[HSE] C in Fd-3m, Al on C's site next to Sn on C's site, charge 0, spin 1/2, about Cs symmetry, nucleus: C with 4 C at 1.50 to 1.62 Å and 1 Al at 2.11 Å, 2.98 Å from the atom with the most spin, mean of 2 alike: isotropic HFCC for ¹³C = -14.8 MHz, dipolar ¹³C hyperfine coupling constant T (A∥ = a_iso + 2T) = 1.16 MHz, spin-up minus spin-down electron count in the atom's Voronoi cell = 0.001 electrons, atomic s spin population ρs (PAW sphere) = -0.002 electrons, local p-channel spin population (PAW-sphere projection) = -0.007 electrons
[HSE] 4H-SiC in P63mc, Al on Si's site next to Mg on Si's site, 4H polytype, charge 0, spin 3/2, on the hexagonal site of Si and the quasi-cubic site of Si, about Cs symmetry, nucleus: C with 2 Si at 1.83 Å, 1 Al at 1.96 Å and 1 Mg at 2.10 Å, with the most spin: isotropic HFCC for ¹³C = 12.0 MHz, dipolar ¹³C hyperfine coupling constant T (A∥ = a_iso + 2T) = 16.3 MHz, spin-up minus spin-down electron count in the atom's Voronoi cell = 0.554 electrons, atomic s spin population ρs (PAW sphere) = 0.015 electrons, local p-channel spin population (PAW-sphere projection) = 0.298 electrons